formula  space group  theory  mixing energy relative to Ag and Pd in the P63/mmc structure [meV per atom]
Pd7Ag  C2/m  PET-MAD-S 1.6 (machine-learned potential)  -12.06